Pb2OTe (space group P-4m2) was studied in rVV10, where its volume equals 27.6 Å³/atom.

La5YO9 (space group R3) was studied in DFT-PBEsol, where its lattice constant a equals 6.691 Å, its lattice constant c equals 17.98 Å, its density equals 6.628 g/cm³ and its mean distance to the nearest neighbour equals 2.354 Å.